With r2SCAN+rVV10, we obtain for a neutral Ba vacancy in Ba4BiP (space group P4/mmm) (24-atom cell) an electronic density of states near the Fermi level (within about 0.4 eV) of 0.570 states/eV per atom. With revTPSS, we obtain for Ta2CN (space group P-6m2) an electronic density of states near the Fermi level (within about 0.4 eV) of 0.509 states/eV per atom. Calculations on tin substituting for tantalum (11-fold site) in α-pentatantalum trisilicide (5% Sn-doped) with DFT (PBEsol) yield an electronic density of states near the Fermi level (within about 0.4 eV) of 0.388 states/eV per atom. With r2SCAN+SOC, we obtain for palladium substituting for platinum (next to 6 Bi) in Pt₂Bi₃Te (space group No. 147) (1 in every 12 substituted) (remark: doubtful) an electronic density of states near the Fermi level (within about 0.4 eV) of 0.465 states/eV per atom. With DFT (PBEsol), we obtain for ordered Cu₇In₀.₅Ga₀.₅ (space group No. 123) an electronic density of states near the Fermi level (within about 0.4 eV) of 0.298 states/eV per atom. Calculations on Bi substituting for P in HgAsP (space group P3m1) (1 in 9) with rVV10 yield an electronic density of states near the Fermi level (within about 0.4 eV) of 0.101 states/eV per atom. Calculations on Fr₃As (space group No. 194) with optB86b-vdW (remark: doubtful: the average over energy may be far from the value at the Fermi level itself, and can even change the other way) yield an electronic density of states near the Fermi level (within about 0.4 eV) of 0.792 states/eV per atom. With r2SCAN meta-GGA, we obtain for InAu₂Sb (space group No. 6) an electronic density of states near the Fermi level (within about 0.4 eV) of 0.386 states/eV per atom. With DFT-LDA, we obtain for MoCuAl₂ (space group No. 65) an electronic density of states near the Fermi level (within about 0.4 eV) of 0.397 states/eV per atom. Calculations on Mn₃FeAl₄ (space group No. 123) with r2SCAN meta-GGA yield an electronic density of states near the Fermi level (within about 0.4 eV) of 0.645 states/eV per atom, a spin polarization P close to the Fermi level of -33.37 % and a largest local spin magnetic moment μ_spin of 2.678 μB. With DFT (PBEsol), we obtain for selenium substituting for phosphorus in ScZr₂P (space group No. 63) (1 in every 6 substituted) an electronic density of states near the Fermi level (within about 0.4 eV) of 0.894 states/eV per atom. With DFT (PBEsol), we obtain for neutral antisite ruthenium on the iron sublattice (site 1 of 3) in Sr₄RuFe₃O₁₂ (space group No. 123) (periodic cell with 40 atoms) (remark: doubtful: the cell isn't fully relaxed) an electronic density of states near the Fermi level (within about 0.4 eV) of 0.496 states/eV per atom, a spin polarization P close to the Fermi level of 24.57 %, a net spin magnetisation per cell of 19.78 μB and a largest local spin magnetic moment μ_spin of 3.105 μB. Calculations on a neutral Hf vacancy (next to 8 Cu, 4 Ga and 2 Hf) in Hf2Cu3Ga (space group Fmmm) (36-atom cell) with BEEF-vdW yield an electronic density of states near the Fermi level (within about 0.4 eV) of 0.679 states/eV per atom. With TPSS, we obtain for a neutral Y vacancy in YNi3Si2 (space group P63/mmc) (36-atom cell) an electronic density of states near the Fermi level (within about 0.4 eV) of 0.585 states/eV per atom. With DFT (PBEsol), we obtain for BaCaZn (space group No. 11) an electronic density of states near the Fermi level (within about 0.4 eV) of 1.029 states/eV per atom. Calculations on aluminum substituting for silicon in Pt₅AgSi (space group No. 123) (1 in every 4 substituted) with DFT (PBEsol) yield an electronic density of states near the Fermi level (within about 0.4 eV) of 0.738 states/eV per atom. With optB88-vdW, we obtain for Zr₂Nb₉ (space group No. 12) an electronic density of states near the Fermi level (within about 0.4 eV) of 1.353 states/eV per atom. Calculations on manganese substituting for tantalum in HfTaNb₆ (space group No. 38) (25% Mn-doped) with rev-vdW-DF2 yield an electronic density of states near the Fermi level (within about 0.4 eV) of 1.337 states/eV per atom. With MS-PBEl, we obtain for hafnium substituting for palladium in kotulskite (palladium monotelluride) (1 in every 16 substituted) an electronic density of states near the Fermi level (within about 0.4 eV) of 0.535 states/eV per atom. With r2SCAN+SOC, we obtain for a neutral H interstitial in Fe2TlS2 (space group I4/mmm) (25-atom cell) an electronic density of states near the Fermi level (within about 0.4 eV) of 0.503 states/eV per atom. With r2SCAN+SOC, we obtain for ordered Hf₂Sn₀.₅Ge₀.₅ (space group No. 124) an electronic density of states near the Fermi level (within about 0.4 eV) of 0.433 states/eV per atom. Calculations on RuCoZn₆ (space group No. 25) with vdW-DF-cx yield an electronic density of states near the Fermi level (within about 0.4 eV) of 0.446 states/eV per atom. With rMS-RPBEl, we obtain for MgHf3N (space group R-3m) an electronic density of states near the Fermi level (within about 0.4 eV) of 0.511 states/eV per atom. With GAM, we obtain for a neutral Ti vacancy (site 3 of 5) in WTi5C4Si2 (space group P3m1) (48-atom cell) an electronic density of states near the Fermi level (within about 0.4 eV) of 0.312 states/eV per atom. With vdW-DF3-opt1, we obtain for SrAuF₄ (space group No. 140) an electronic density of states near the Fermi level (within about 0.4 eV) of 0.443 states/eV per atom. Calculations on ZrNiCuAl (space group No. 164) with r2SCAN meta-GGA yield an electronic density of states near the Fermi level (within about 0.4 eV) of 0.490 states/eV per atom. Calculations on TaMo₃ (space group No. 123) with DFT (PBEsol) yield an electronic density of states near the Fermi level (within about 0.4 eV) of 0.538 states/eV per atom. Calculations on tin substituting for indium in HfIn₂ (space group No. 123) (1 in every 16 substituted) with DFT (PBEsol) yield an electronic density of states near the Fermi level (within about 0.4 eV) of 0.668 states/eV per atom. With SG4, we obtain for B2 PdCu (space group No. 221) an electronic density of states near the Fermi level (within about 0.4 eV) of 1.170 states/eV per atom. Calculations on oxygen substituting for nitrogen in HfZrN (space group No. 156) (1 in every 9 substituted) with HSE06 hybrid DFT yield an electronic density of states near the Fermi level (within about 0.4 eV) of 0.515 states/eV per atom. Calculations on manganese mononitride (space group No. 139) with rMS-RPBEl yield an electronic density of states near the Fermi level (within about 0.4 eV) of 0.344 states/eV per atom and a largest local spin magnetic moment μ_spin of 3.238 μB. When MnN (θ, tetragonally distorted rocksalt, I4/mmm) is measured, the ordered moment is 3.3 μB (for Mn, 298 K, neutron powder diffraction). With r2SCAN meta-GGA, we obtain for mercury substituting for indium in indium bismuthide (space group No. 187) (1 in every 18 substituted) (remark: doubtful: the cells may differ in a second way, such as a distortion that only some of them made, so their differences needn't come from the stated change) an electronic density of states near the Fermi level (within about 0.4 eV) of 0.458 states/eV per atom.